gallium zinc oxide (amorphous, 1 Ga per 2 Zn), Zn atom (bonded to 4 O at 1.88 to 2.26 Å), pristine, quenched model 5; LAK on r2SCAN geometries (remark: such values missed their lab check; a learned potential made the glass); ⁶⁷Zn C_Q 37.9 MHz